Calculated properties

amorphous phase of In-Ga-Zn-O with 3:1:1 cation stoichiometry, O atom (bonded to 2 In, 1 Ga and 1 Zn; 3.17 Å from the defect) at an O vacancy (charge 0; the missing O was bonded to 4 In; nearest metals In at 1.8 Å, In at 1.9 Å, In at 2.3 Å, In at 2.8 Å and Zn at 3.8 Å) by LAK on r²SCAN geometries (remark: such values missed their lab check; a learned potential made the glass; the structure isn't a minimum in HSE06; includes a lasting rearrangement of the glass) => C_Q (e²qQ/h) of ¹⁷O 1.33 MHz
amorphous phase of In-Ga-Zn-O with 1:1:4 cation stoichiometry, O atom (bonded to 3 In and 1 Zn; 3.25 Å from the defect) at an O vacancy with one H 3.0 Å away (charge -1; as H on metal; the missing O was bonded to 1 In and 2 Zn; the metals nearest to the vacant site are In at 1.5 Å, Zn at 1.7 Å, Zn at 2.6 Å, Ga at 3.1 Å and Zn at 3.1 Å) by HSE06 on r²SCAN geometries (remark: such values missed their lab check; a learned potential made the glass; metals trap two of the electrons, and in HSE06 such forms are almost never as stable as charge +1) => C_Q (e²qQ/h) of ¹⁷O 2.27 MHz